Relaxed structures from a DFT study of Si at the Σ9 (111)/(-1-15)[1-10] asymmetric tilt grain boundary in fcc Cu

They can include metastable forms and reference structures, such as a clean host or a free molecule. Learned potentials proposed many of the starting structures, and made any amorphous part.

A periodic cell (215 Cu and 1 Si atoms), relaxed in r2SCAN with the first 36 atoms held:
216
Lattice="7.5851 0 0 0 13.1378 0 0 6.1468 25.0538" pbc="T T T"
Cu 1.896 10.55 0.314
Cu 4.425 10.55 0.314
Cu 6.953 10.55 0.314
Cu 0.632 3.901 0.611
Cu 3.16 3.901 0.611
Cu 5.689 3.901 0.611
Cu 0.632 8.397 0.719
Cu 3.16 8.397 0.719
Cu 5.689 8.397 0.719
Cu 0.632 12.744 0.746
Cu 3.16 12.744 0.746
Cu 5.689 12.744 0.746
Cu 1.896 1.789 0.836
Cu 4.425 1.789 0.836
Cu 6.953 1.789 0.836
Cu 1.896 6.117 0.781
Cu 4.425 6.117 0.781
Cu 6.953 6.117 0.781
Cu 0.632 15.671 23.063
Cu 3.16 15.671 23.063
Cu 5.689 15.671 23.063
Cu 1.896 9.427 23.231
Cu 4.425 9.427 23.231
Cu 6.953 9.427 23.231
Cu 0.632 18.055 23.549
Cu 3.16 18.055 23.549
Cu 5.689 18.055 23.549
Cu 0.632 11.553 23.761
Cu 3.16 11.553 23.761
Cu 5.689 11.553 23.761
Cu 0.632 7.413 23.896
Cu 3.16 7.413 23.896
Cu 5.689 7.413 23.896
Cu 1.896 13.727 23.872
Cu 4.425 13.727 23.872
Cu 6.953 13.727 23.872
Cu 0.636 9.901 2.623
Cu 3.163 9.901 2.623
Cu 5.693 9.901 2.623
Cu 1.899 12.033 2.745
Cu 4.427 12.032 2.744
Cu 6.956 12.032 2.744
Cu 0.636 1.083 2.837
Cu 3.163 1.083 2.837
Cu 5.692 1.083 2.836
Cu 1.902 3.294 2.789
Cu 4.43 3.294 2.789
Cu 6.959 3.295 2.789
Cu 0.636 5.444 2.806
Cu 3.165 5.445 2.807
Cu 5.692 5.444 2.808
Cu 1.899 7.667 2.759
Cu 4.429 7.667 2.761
Cu 6.955 7.667 2.761
Cu 1.906 9.153 4.745
Cu 4.435 9.153 4.745
Cu 6.962 9.153 4.746
Cu 0.641 6.941 4.815
Cu 3.17 6.942 4.814
Cu 5.698 6.939 4.82
Cu 0.641 11.319 4.786
Cu 3.168 11.319 4.786
Cu 5.698 11.319 4.786
Cu 1.905 13.509 4.849
Cu 4.433 13.507 4.846
Cu 6.962 13.506 4.846
Cu 0.644 2.566 4.87
Cu 3.17 2.565 4.871
Cu 5.7 2.566 4.867
Cu 1.906 4.74 4.881
Cu 4.432 4.74 4.881
Cu 6.964 4.742 4.882
Cu 0.643 8.422 6.829
Cu 3.174 8.422 6.828
Cu 5.702 8.42 6.831
Cu 4.436 10.594 6.849
Cu 6.964 10.594 6.85
Cu 1.91 1.846 6.941
Cu 4.44 1.838 6.927
Cu 6.967 1.837 6.927
Cu 1.908 6.224 6.887
Cu 4.432 6.221 6.894
Cu 6.969 6.222 6.894
Cu 1.907 10.593 6.851
Cu 0.646 12.79 6.866
Cu 3.173 12.79 6.865
Cu 5.702 12.789 6.865
Cu 0.646 4.008 6.973
Cu 3.171 4.008 6.972
Cu 5.701 4.011 6.957
Cu 5.705 5.499 8.935
Cu 1.913 7.735 8.898
Cu 4.44 7.719 8.905
Cu 6.97 7.718 8.907
Cu 0.645 9.868 8.935
Cu 3.177 9.868 8.933
Cu 5.705 9.864 8.933
Cu 1.914 12.08 8.878
Cu 4.441 12.077 8.877
Cu 6.971 12.078 8.877
Cu 0.659 5.497 8.953
Cu 3.167 5.497 8.951
Cu 0.65 14.262 8.972
Cu 3.179 14.262 8.971
Cu 5.707 14.252 8.972
Cu 4.459 3.245 9.073
Cu 6.955 3.244 9.074
Cu 1.915 3.258 9.14
Cu 0.655 7.049 10.932
Cu 5.707 7.045 10.932
Cu 3.175 7.051 10.931
Cu 0.653 11.386 10.874
Cu 3.182 11.384 10.873
Cu 5.709 11.381 10.874
Si 1.912 4.776 10.968
Cu 4.441 4.763 10.961
Cu 6.968 4.765 10.961
Cu 1.917 13.574 10.979
Cu 4.441 13.571 10.978
Cu 6.977 13.572 10.978
Cu 1.918 9.274 11.13
Cu 4.446 9.264 11.125
Cu 6.977 9.266 11.127
Cu 3.169 15.781 11.448
Cu 5.705 15.758 11.437
Cu 0.655 15.782 11.452
Cu 0.658 5.529 12.858
Cu 3.159 5.53 12.858
Cu 5.701 5.543 12.877
Cu 1.914 11.868 12.868
Cu 4.443 11.872 12.869
Cu 6.97 11.873 12.869
Cu 1.909 7.742 13.022
Cu 4.435 7.727 13.009
Cu 6.967 7.726 13.01
Cu 1.918 14.362 13.246
Cu 4.442 14.372 13.236
Cu 6.978 14.373 13.237
Cu 0.647 9.864 13.568
Cu 3.179 9.864 13.568
Cu 5.706 9.857 13.556
Cu 1.909 3.606 13.787
Cu 4.441 3.615 13.754
Cu 6.962 3.615 13.754
Cu 0.649 12.736 14.731
Cu 3.179 12.735 14.731
Cu 5.707 12.743 14.728
Cu 4.427 6.093 14.85
Cu 1.906 6.097 14.861
Cu 6.97 6.092 14.85
Cu 1.913 8.499 15.328
Cu 4.442 8.496 15.318
Cu 6.97 8.495 15.319
Cu 0.645 15.127 15.29
Cu 3.179 15.127 15.29
Cu 5.704 15.132 15.288
Cu 1.909 10.888 15.768
Cu 4.439 10.887 15.763
Cu 6.964 10.887 15.764
Cu 0.639 4.33 15.964
Cu 3.17 4.331 15.964
Cu 5.697 4.333 15.961
Cu 1.91 13.426 16.725
Cu 4.438 13.427 16.725
Cu 6.966 13.427 16.725
Cu 0.642 6.872 16.824
Cu 3.174 6.872 16.824
Cu 5.701 6.868 16.816
Cu 0.641 9.272 17.354
Cu 3.174 9.272 17.354
Cu 5.7 9.269 17.352
Cu 1.906 15.825 17.375
Cu 4.435 15.826 17.375
Cu 6.962 15.826 17.375
Cu 0.639 11.646 17.899
Cu 3.168 11.646 17.9
Cu 5.696 11.645 17.898
Cu 1.903 5.114 18.02
Cu 4.432 5.114 18.021
Cu 6.96 5.113 18.021
Cu 0.641 14.155 18.771
Cu 3.17 14.155 18.771
Cu 5.697 14.155 18.771
Cu 1.906 7.614 18.873
Cu 4.435 7.612 18.872
Cu 6.961 7.612 18.873
Cu 1.9 9.986 19.421
Cu 4.429 9.986 19.421
Cu 6.956 9.986 19.421
Cu 0.638 16.581 19.42
Cu 3.167 16.581 19.42
Cu 5.695 16.58 19.42
Cu 1.9 12.385 19.943
Cu 4.429 12.385 19.943
Cu 6.956 12.385 19.942
Cu 0.636 5.84 20.06
Cu 3.164 5.84 20.06
Cu 5.692 5.839 20.06
Cu 1.903 14.945 20.836
Cu 4.432 14.945 20.837
Cu 6.96 14.944 20.835
Cu 0.636 8.377 21.013
Cu 3.166 8.377 21.012
Cu 5.694 8.377 21.014
Cu 0.628 10.763 21.454
Cu 3.156 10.763 21.454
Cu 5.685 10.763 21.454
Cu 1.898 17.278 21.507
Cu 4.426 17.277 21.508
Cu 6.954 17.277 21.508
Cu 0.637 13.163 21.898
Cu 3.166 13.164 21.898
Cu 5.694 13.163 21.898
Cu 1.897 6.53 22.047
Cu 4.425 6.529 22.048
Cu 6.954 6.53 22.047

A periodic cell (215 Cu and 1 Si atoms), relaxed in r2SCAN with the first 36 atoms held:
216
Lattice="7.5851 0 0 0 13.1378 0 0 6.1468 25.0538" pbc="T T T"
Cu 1.896 10.55 0.314
Cu 4.425 10.55 0.314
Cu 6.953 10.55 0.314
Cu 0.632 3.901 0.611
Cu 3.16 3.901 0.611
Cu 5.689 3.901 0.611
Cu 0.632 8.397 0.719
Cu 3.16 8.397 0.719
Cu 5.689 8.397 0.719
Cu 0.632 12.744 0.746
Cu 3.16 12.744 0.746
Cu 5.689 12.744 0.746
Cu 1.896 1.789 0.836
Cu 4.425 1.789 0.836
Cu 6.953 1.789 0.836
Cu 1.896 6.117 0.781
Cu 4.425 6.117 0.781
Cu 6.953 6.117 0.781
Cu 0.632 15.671 23.063
Cu 3.16 15.671 23.063
Cu 5.689 15.671 23.063
Cu 1.896 9.427 23.231
Cu 4.425 9.427 23.231
Cu 6.953 9.427 23.231
Cu 0.632 18.055 23.549
Cu 3.16 18.055 23.549
Cu 5.689 18.055 23.549
Cu 0.632 11.553 23.761
Cu 3.16 11.553 23.761
Cu 5.689 11.553 23.761
Cu 0.632 7.413 23.896
Cu 3.16 7.413 23.896
Cu 5.689 7.413 23.896
Cu 1.896 13.727 23.872
Cu 4.425 13.727 23.872
Cu 6.953 13.727 23.872
Cu 0.635 9.896 2.625
Cu 3.164 9.896 2.625
Cu 5.692 9.896 2.625
Cu 1.899 12.028 2.743
Cu 4.428 12.028 2.743
Cu 6.956 12.028 2.743
Cu 0.635 1.08 2.836
Cu 3.164 1.08 2.836
Cu 5.692 1.08 2.836
Cu 1.901 3.292 2.792
Cu 4.43 3.292 2.791
Cu 6.958 3.292 2.791
Cu 0.635 5.441 2.809
Cu 3.164 5.441 2.809
Cu 5.692 5.44 2.809
Cu 1.9 7.662 2.763
Cu 4.428 7.663 2.763
Cu 6.956 7.662 2.763
Cu 1.905 9.145 4.749
Cu 4.433 9.145 4.749
Cu 6.962 9.145 4.749
Cu 0.64 6.932 4.823
Cu 3.169 6.933 4.823
Cu 5.697 6.932 4.822
Cu 0.64 11.313 4.785
Cu 3.168 11.313 4.784
Cu 5.697 11.312 4.784
Cu 1.904 13.501 4.845
Cu 4.432 13.501 4.846
Cu 6.961 13.501 4.845
Cu 0.64 2.559 4.869
Cu 3.17 2.559 4.87
Cu 5.697 2.559 4.87
Cu 1.904 4.734 4.887
Cu 4.432 4.733 4.887
Cu 6.96 4.734 4.888
Cu 0.642 8.407 6.836
Cu 3.169 8.407 6.836
Cu 5.698 8.407 6.834
Cu 1.904 10.584 6.846
Cu 4.433 10.584 6.846
Cu 6.962 10.584 6.846
Cu 1.906 1.831 6.929
Cu 4.434 1.832 6.93
Cu 6.963 1.831 6.929
Cu 1.904 6.209 6.902
Cu 4.433 6.207 6.902
Cu 6.96 6.207 6.902
Cu 0.642 12.782 6.864
Cu 3.17 12.782 6.864
Cu 5.699 12.782 6.863
Cu 0.64 3.997 6.974
Cu 3.169 3.997 6.974
Cu 5.696 3.997 6.976
Cu 1.91 7.701 8.918
Cu 4.439 7.701 8.912
Cu 6.967 7.701 8.912
Cu 0.647 9.849 8.927
Cu 3.171 9.849 8.926
Cu 5.703 9.852 8.923
Cu 1.911 12.066 8.872
Cu 4.439 12.066 8.872
Cu 6.968 12.066 8.873
Cu 0.644 5.479 8.962
Cu 3.173 5.479 8.962
Cu 5.7 5.477 8.964
Cu 0.646 14.256 8.969
Cu 3.175 14.255 8.97
Cu 5.703 14.255 8.968
Cu 1.909 3.246 9.098
Cu 4.436 3.247 9.103
Cu 6.966 3.247 9.102
Cu 0.648 7.028 10.946
Cu 3.18 7.028 10.946
Cu 5.707 7.027 10.937
Cu 0.652 11.356 10.868
Cu 3.178 11.356 10.868
Cu 5.708 11.359 10.87
Cu 1.911 4.749 11.006
Cu 4.434 4.75 11.014
Cu 6.973 4.748 11.014
Cu 1.914 13.54 10.963
Cu 4.442 13.541 10.965
Cu 6.972 13.541 10.964
Cu 1.917 9.242 11.135
Cu 4.446 9.248 11.102
Cu 6.974 9.248 11.103
Cu 0.648 15.733 11.419
Cu 3.173 15.733 11.417
Cu 5.703 15.729 11.401
Cu 0.648 5.566 12.927
Cu 3.162 5.567 12.927
Cu 5.698 5.573 12.904
Cu 1.912 11.866 12.858
Cu 4.437 11.872 12.859
Cu 6.971 11.871 12.859
Cu 1.903 7.724 13.038
Cu 4.445 7.758 13.008
Cu 6.947 7.757 13.008
Cu 1.91 14.345 13.221
Cu 4.44 14.359 13.222
Cu 6.966 14.356 13.221
Cu 0.646 9.869 13.57
Cu 3.171 9.868 13.569
Cu 5.702 9.882 13.564
Cu 1.903 3.579 13.672
Cu 4.441 3.603 13.684
Cu 6.95 3.6 13.678
Cu 0.647 12.737 14.721
Cu 3.172 12.737 14.72
Cu 5.702 12.742 14.718
Si 1.906 6.115 14.888
Cu 4.44 6.132 14.878
Cu 6.957 6.132 14.878
Cu 1.916 8.486 15.332
Cu 4.458 8.534 15.329
Cu 6.958 8.533 15.329
Cu 0.643 15.135 15.261
Cu 3.172 15.135 15.261
Cu 5.702 15.138 15.262
Cu 1.905 10.884 15.764
Cu 4.433 10.91 15.777
Cu 6.962 10.908 15.777
Cu 0.647 4.344 15.907
Cu 3.16 4.346 15.908
Cu 5.697 4.332 15.931
Cu 1.907 13.429 16.711
Cu 4.435 13.437 16.711
Cu 6.965 13.438 16.712
Cu 0.65 6.877 16.83
Cu 3.169 6.879 16.83
Cu 5.702 6.89 16.841
Cu 1.905 15.832 17.348
Cu 4.429 15.838 17.348
Cu 6.966 15.839 17.349
Cu 0.645 9.28 17.362
Cu 3.174 9.283 17.362
Cu 5.701 9.287 17.367
Cu 0.639 11.658 17.903
Cu 3.165 11.659 17.902
Cu 5.694 11.662 17.903
Cu 1.905 5.1 18.026
Cu 4.434 5.113 18.006
Cu 6.962 5.114 18.006
Cu 0.641 14.163 18.758
Cu 3.167 14.162 18.756
Cu 5.696 14.167 18.755
Cu 1.908 7.621 18.884
Cu 4.433 7.621 18.88
Cu 6.968 7.62 18.88
Cu 1.9 9.997 19.428
Cu 4.428 9.997 19.427
Cu 6.957 9.996 19.429
Cu 0.637 16.578 19.411
Cu 3.169 16.578 19.41
Cu 5.695 16.583 19.408
Cu 1.899 12.397 19.944
Cu 4.428 12.398 19.943
Cu 6.956 12.398 19.943
Cu 0.635 5.839 20.053
Cu 3.167 5.838 20.053
Cu 5.694 5.84 20.053
Cu 1.904 14.947 20.829
Cu 4.432 14.947 20.829
Cu 6.959 14.947 20.829
Cu 0.638 8.383 21.021
Cu 3.167 8.383 21.021
Cu 5.695 8.381 21.018
Cu 0.626 10.771 21.456
Cu 3.156 10.771 21.456
Cu 5.683 10.77 21.456
Cu 1.897 17.277 21.503
Cu 4.426 17.277 21.503
Cu 6.954 17.277 21.503
Cu 0.637 13.17 21.899
Cu 3.166 13.17 21.899
Cu 5.694 13.169 21.899
Cu 1.897 6.529 22.043
Cu 4.426 6.528 22.044
Cu 6.954 6.529 22.044

A periodic cell (215 Cu and 1 Si atoms), relaxed in r2SCAN with the first 36 atoms held:
216
Lattice="7.5851 0 0 0 13.1378 0 0 6.1468 25.0538" pbc="T T T"
Cu 1.896 10.55 0.314
Cu 4.425 10.55 0.314
Cu 6.953 10.55 0.314
Cu 0.632 3.901 0.611
Cu 3.16 3.901 0.611
Cu 5.689 3.901 0.611
Cu 0.632 8.397 0.719
Cu 3.16 8.397 0.719
Cu 5.689 8.397 0.719
Cu 0.632 12.744 0.746
Cu 3.16 12.744 0.746
Cu 5.689 12.744 0.746
Cu 1.896 1.789 0.836
Cu 4.425 1.789 0.836
Cu 6.953 1.789 0.836
Cu 1.896 6.117 0.781
Cu 4.425 6.117 0.781
Cu 6.953 6.117 0.781
Cu 0.632 15.671 23.063
Cu 3.16 15.671 23.063
Cu 5.689 15.671 23.063
Cu 1.896 9.427 23.231
Cu 4.425 9.427 23.231
Cu 6.953 9.427 23.231
Cu 0.632 18.055 23.549
Cu 3.16 18.055 23.549
Cu 5.689 18.055 23.549
Cu 0.632 11.553 23.761
Cu 3.16 11.553 23.761
Cu 5.689 11.553 23.761
Cu 0.632 7.413 23.896
Cu 3.16 7.413 23.896
Cu 5.689 7.413 23.896
Cu 1.896 13.727 23.872
Cu 4.425 13.727 23.872
Cu 6.953 13.727 23.872
Cu 0.636 9.888 2.627
Cu 3.164 9.888 2.627
Cu 5.693 9.889 2.627
Cu 1.899 12.02 2.74
Cu 4.427 12.021 2.74
Cu 6.956 12.02 2.74
Cu 0.636 1.072 2.833
Cu 3.164 1.073 2.834
Cu 5.693 1.073 2.834
Cu 1.903 3.286 2.79
Cu 4.431 3.285 2.792
Cu 6.96 3.286 2.79
Cu 0.636 5.433 2.807
Cu 3.166 5.434 2.808
Cu 5.693 5.434 2.809
Cu 1.9 7.655 2.764
Cu 4.429 7.656 2.764
Cu 6.957 7.655 2.764
Cu 0.641 6.92 4.822
Cu 3.171 6.921 4.823
Cu 5.697 6.921 4.824
Cu 1.906 9.132 4.752
Cu 4.435 9.133 4.751
Cu 6.963 9.132 4.752
Cu 0.641 11.298 4.78
Cu 3.169 11.3 4.782
Cu 5.698 11.3 4.781
Cu 1.905 13.488 4.842
Cu 4.434 13.49 4.843
Cu 6.963 13.489 4.841
Cu 0.643 2.549 4.864
Cu 3.171 2.55 4.866
Cu 5.7 2.55 4.866
Cu 1.906 4.723 4.886
Cu 4.434 4.723 4.89
Cu 6.962 4.723 4.887
Cu 0.645 8.39 6.836
Cu 3.175 8.392 6.837
Cu 5.701 8.391 6.838
Cu 1.909 10.567 6.846
Cu 4.437 10.568 6.846
Cu 6.966 10.567 6.846
Cu 1.912 1.818 6.92
Cu 4.439 1.82 6.919
Cu 6.967 1.817 6.92
Cu 1.91 6.194 6.901
Cu 4.437 6.193 6.909
Cu 6.964 6.194 6.902
Cu 0.646 12.76 6.856
Cu 3.174 12.764 6.859
Cu 5.702 12.763 6.859
Cu 0.645 3.984 6.973
Cu 3.174 3.983 6.978
Cu 5.703 3.984 6.978
Cu 1.915 7.687 8.915
Cu 4.442 7.683 8.919
Cu 6.969 7.686 8.915
Cu 0.65 9.832 8.926
Cu 3.179 9.834 8.928
Cu 5.706 9.835 8.928
Cu 1.916 12.044 8.874
Cu 4.444 12.043 8.875
Cu 6.972 12.044 8.875
Cu 0.651 14.221 8.937
Cu 3.188 14.227 8.949
Cu 5.7 14.226 8.949
Cu 0.648 5.473 8.96
Cu 3.172 5.458 8.971
Cu 5.709 5.458 8.972
Cu 1.916 3.222 9.088
Cu 4.444 3.225 9.104
Cu 6.973 3.222 9.089
Cu 0.651 7.016 10.942
Cu 3.175 7.005 10.943
Cu 5.713 7.007 10.943
Cu 0.652 11.347 10.876
Cu 3.179 11.348 10.878
Cu 5.71 11.348 10.878
Cu 1.894 4.696 11.025
Cu 4.441 4.725 11.013
Cu 6.987 4.695 11.026
Cu 1.91 13.54 10.957
Cu 4.443 13.53 10.963
Cu 6.976 13.539 10.957
Cu 1.919 9.236 11.107
Cu 4.446 9.23 11.106
Cu 6.975 9.235 11.106
Si 0.65 15.69 11.383
Cu 3.166 15.714 11.409
Cu 5.718 15.715 11.411
Cu 0.643 5.596 12.916
Cu 3.172 5.569 12.905
Cu 5.699 5.569 12.905
Cu 1.914 11.879 12.866
Cu 4.442 11.874 12.868
Cu 6.97 11.879 12.866
Cu 1.911 7.747 13.017
Cu 4.436 7.743 13.016
Cu 6.96 7.747 13.017
Cu 1.91 14.386 13.219
Cu 4.447 14.366 13.217
Cu 6.983 14.388 13.219
Cu 0.648 9.871 13.556
Cu 3.178 9.87 13.557
Cu 5.704 9.871 13.559
Cu 1.905 3.638 13.739
Cu 4.437 3.616 13.705
Cu 6.968 3.638 13.741
Cu 0.65 12.757 14.722
Cu 3.176 12.758 14.719
Cu 5.709 12.759 14.719
Cu 1.909 6.123 14.885
Cu 4.435 6.121 14.881
Cu 6.96 6.122 14.885
Cu 1.913 8.521 15.326
Cu 4.442 8.519 15.326
Cu 6.972 8.52 15.327
Cu 0.649 15.144 15.281
Cu 3.178 15.144 15.267
Cu 5.704 15.145 15.267
Cu 1.91 10.909 15.764
Cu 4.437 10.91 15.761
Cu 6.967 10.909 15.764
Cu 3.171 4.337 15.945
Cu 5.695 4.337 15.946
Cu 0.641 4.341 15.952
Cu 1.911 13.44 16.717
Cu 4.438 13.442 16.714
Cu 6.966 13.441 16.718
Cu 0.644 6.895 16.84
Cu 3.173 6.895 16.839
Cu 5.7 6.894 16.84
Cu 0.644 9.292 17.358
Cu 3.173 9.292 17.357
Cu 5.7 9.291 17.358
Cu 1.908 15.836 17.365
Cu 4.435 15.835 17.361
Cu 6.961 15.836 17.365
Cu 0.64 11.664 17.899
Cu 3.169 11.664 17.9
Cu 5.696 11.664 17.899
Cu 1.904 5.123 18.012
Cu 4.431 5.121 18.011
Cu 6.959 5.122 18.012
Cu 0.642 14.166 18.762
Cu 3.171 14.165 18.764
Cu 5.698 14.165 18.764
Cu 1.906 7.628 18.884
Cu 4.434 7.627 18.884
Cu 6.963 7.629 18.884
Cu 1.901 10.001 19.424
Cu 4.429 10.001 19.424
Cu 6.958 10.002 19.424
Cu 0.639 16.589 19.413
Cu 3.168 16.587 19.414
Cu 5.694 16.588 19.414
Cu 1.901 12.398 19.944
Cu 4.429 12.398 19.944
Cu 6.958 12.399 19.943
Cu 0.635 5.845 20.056
Cu 3.164 5.845 20.056
Cu 5.692 5.845 20.056
Cu 1.903 14.95 20.83
Cu 4.432 14.951 20.832
Cu 6.961 14.951 20.83
Cu 0.637 8.385 21.02
Cu 3.166 8.385 21.019
Cu 5.694 8.385 21.019
Cu 0.63 10.773 21.456
Cu 3.158 10.773 21.456
Cu 5.686 10.773 21.455
Cu 1.898 17.28 21.504
Cu 4.426 17.281 21.506
Cu 6.954 17.281 21.504
Cu 0.638 13.171 21.899
Cu 3.166 13.171 21.899
Cu 5.695 13.171 21.898
Cu 1.897 6.532 22.046
Cu 4.425 6.532 22.046
Cu 6.953 6.532 22.046

A periodic cell (216 Cu and 1 Si atoms), relaxed in r2SCAN with the first 36 atoms held:
217
Lattice="7.5851 0 0 0 13.1378 0 0 6.1468 25.0538" pbc="T T T"
Cu 1.896 10.55 0.314
Cu 4.425 10.55 0.314
Cu 6.953 10.55 0.314
Cu 0.632 3.901 0.611
Cu 3.16 3.901 0.611
Cu 5.689 3.901 0.611
Cu 0.632 8.397 0.719
Cu 3.16 8.397 0.719
Cu 5.689 8.397 0.719
Cu 0.632 12.744 0.746
Cu 3.16 12.744 0.746
Cu 5.689 12.744 0.746
Cu 1.896 1.789 0.836
Cu 4.425 1.789 0.836
Cu 6.953 1.789 0.836
Cu 1.896 6.117 0.781
Cu 4.425 6.117 0.781
Cu 6.953 6.117 0.781
Cu 0.632 15.671 23.063
Cu 3.16 15.671 23.063
Cu 5.689 15.671 23.063
Cu 1.896 9.427 23.231
Cu 4.425 9.427 23.231
Cu 6.953 9.427 23.231
Cu 0.632 18.055 23.549
Cu 3.16 18.055 23.549
Cu 5.689 18.055 23.549
Cu 0.632 11.553 23.761
Cu 3.16 11.553 23.761
Cu 5.689 11.553 23.761
Cu 0.632 7.413 23.896
Cu 3.16 7.413 23.896
Cu 5.689 7.413 23.896
Cu 1.896 13.727 23.872
Cu 4.425 13.727 23.872
Cu 6.953 13.727 23.872
Cu 0.633 9.872 2.632
Cu 3.16 9.873 2.632
Cu 5.689 9.867 2.619
Cu 1.896 12 2.742
Cu 4.423 11.995 2.729
Cu 6.955 11.994 2.728
Cu 0.635 1.048 2.828
Cu 3.158 1.049 2.829
Cu 5.689 1.045 2.818
Cu 1.898 3.271 2.772
Cu 4.424 3.268 2.771
Cu 6.957 3.268 2.77
Cu 0.632 5.422 2.779
Cu 3.162 5.422 2.78
Cu 5.689 5.418 2.782
Cu 1.896 7.646 2.754
Cu 4.424 7.644 2.753
Cu 6.953 7.644 2.754
Cu 4.427 9.101 4.744
Cu 6.957 9.102 4.745
Cu 0.643 2.517 4.833
Cu 3.155 2.519 4.834
Cu 5.692 2.512 4.813
Cu 1.896 4.713 4.827
Cu 4.422 4.703 4.83
Cu 6.959 4.702 4.83
Cu 0.635 6.902 4.797
Cu 3.161 6.902 4.797
Cu 5.69 6.895 4.794
Cu 1.9 9.111 4.75
Cu 5.692 11.245 4.753
Cu 0.635 11.271 4.79
Cu 3.163 11.271 4.789
Cu 4.424 13.441 4.821
Cu 6.959 13.44 4.821
Cu 1.899 13.454 4.858
Cu 4.416 1.759 6.841
Cu 6.966 1.759 6.843
Cu 5.693 8.345 6.82
Cu 0.638 8.355 6.825
Cu 3.163 8.355 6.825
Cu 4.426 10.509 6.843
Cu 6.96 10.51 6.845
Cu 5.694 12.648 6.799
Cu 1.898 1.775 6.93
Cu 0.65 3.963 6.879
Cu 3.137 3.969 6.875
Cu 5.689 3.957 6.853
Cu 1.898 6.171 6.862
Cu 4.421 6.161 6.854
Cu 6.957 6.16 6.852
Cu 1.9 10.536 6.86
Cu 0.633 12.718 6.891
Cu 3.169 12.719 6.89
Cu 4.379 3.225 8.847
Cu 5.693 14.035 8.753
Cu 6.984 3.214 8.862
Cu 0.645 5.42 8.9
Cu 3.161 5.421 8.91
Cu 5.69 5.422 8.878
Cu 1.906 7.632 8.895
Cu 4.431 7.625 8.891
Cu 6.963 7.623 8.891
Cu 0.646 9.778 8.93
Cu 3.163 9.777 8.928
Cu 5.698 9.762 8.924
Cu 4.427 11.933 8.9
Cu 6.968 11.938 8.905
Cu 1.905 11.994 8.928
Cu 1.89 3.191 9.043
Cu 0.616 14.186 8.986
Cu 3.18 14.188 8.986
Cu 5.642 15.385 10.599
Cu 4.449 4.613 10.918
Cu 6.962 4.647 10.89
Cu 0.64 6.909 10.914
Cu 3.18 6.908 10.915
Cu 5.699 6.919 10.915
Cu 1.911 4.657 10.962
Cu 0.649 11.227 10.956
Cu 3.157 11.219 10.956
Cu 5.699 11.217 10.953
Cu 1.883 13.443 11.004
Cu 4.393 13.354 10.971
Cu 6.955 13.375 10.981
Cu 1.905 9.104 11.071
Cu 4.432 9.116 11.068
Cu 6.968 9.116 11.067
Cu 0.599 15.627 11.302
Cu 3.157 15.614 11.288
Si 5.8 3.211 12.486
Cu 0.637 5.465 12.869
Cu 3.184 5.474 12.87
Cu 5.708 5.508 12.913
Cu 1.916 11.868 12.945
Cu 4.442 11.875 12.942
Cu 6.974 11.873 12.946
Cu 1.906 7.645 12.992
Cu 4.437 7.663 12.998
Cu 6.967 7.663 12.998
Cu 1.94 14.394 13.235
Cu 4.449 14.455 13.211
Cu 7.027 14.434 13.255
Cu 5.706 9.808 13.449
Cu 0.651 9.799 13.452
Cu 3.175 9.797 13.451
Cu 1.93 3.609 13.856
Cu 4.367 3.732 14.149
Cu 7.092 3.746 14.212
Cu 0.658 12.798 14.767
Cu 3.191 12.806 14.76
Cu 5.711 12.812 14.756
Cu 1.908 6.057 14.861
Cu 4.428 6.125 14.901
Cu 6.982 6.132 14.909
Cu 1.918 8.487 15.281
Cu 4.447 8.526 15.29
Cu 6.974 8.528 15.29
Cu 0.698 15.137 15.394
Cu 3.171 15.14 15.377
Cu 5.716 15.157 15.368
Cu 1.917 10.892 15.703
Cu 4.445 10.912 15.72
Cu 6.968 10.911 15.719
Cu 3.153 4.385 16.137
Cu 0.688 4.398 16.169
Cu 5.704 4.424 16.162
Cu 0.661 6.902 16.845
Cu 3.166 6.896 16.84
Cu 1.923 13.429 16.781
Cu 4.449 13.444 16.77
Cu 6.974 13.444 16.769
Cu 5.705 6.918 16.852
Cu 0.65 9.291 17.327
Cu 3.174 9.286 17.326
Cu 5.705 9.301 17.332
Cu 4.443 15.844 17.438
Cu 6.972 15.846 17.436
Cu 1.921 15.831 17.468
Cu 0.644 11.644 17.89
Cu 3.178 11.64 17.891
Cu 5.704 11.651 17.893
Cu 1.917 5.171 18.138
Cu 4.431 5.174 18.119
Cu 6.97 5.178 18.123
Cu 0.645 14.163 18.812
Cu 3.182 14.162 18.816
Cu 5.706 14.168 18.811
Cu 1.911 7.64 18.895
Cu 4.434 7.641 18.888
Cu 6.972 7.644 18.889
Cu 1.904 9.996 19.415
Cu 4.434 9.995 19.416
Cu 6.962 9.998 19.417
Cu 0.641 16.603 19.464
Cu 3.178 16.603 19.468
Cu 5.701 16.605 19.459
Cu 1.906 12.382 19.939
Cu 4.436 12.381 19.943
Cu 6.962 12.383 19.943
Cu 0.638 5.879 20.118
Cu 3.17 5.88 20.121
Cu 5.696 5.879 20.111
Cu 1.908 14.957 20.861
Cu 4.438 14.957 20.864
Cu 6.964 14.956 20.863
Cu 0.64 8.392 21.029
Cu 3.169 8.391 21.029
Cu 5.697 8.388 21.022
Cu 0.634 10.769 21.455
Cu 3.161 10.769 21.454
Cu 5.69 10.767 21.456
Cu 1.9 17.293 21.526
Cu 4.43 17.293 21.529
Cu 6.956 17.292 21.527
Cu 0.641 13.163 21.896
Cu 3.169 13.163 21.896
Cu 5.698 13.162 21.898
Cu 1.898 6.548 22.074
Cu 4.428 6.548 22.074
Cu 6.955 6.546 22.073
